zinc-blende beryllia by mBEEF → calculated bandgap 8.06 eV; vs lab value: BeO (P63mc): band gap = 10.6 eV
Cs<sub>2</sub>RbPF<sub>6</sub> (space group #225) by DFT-LDA → average electron effective mass 1.02 mₑ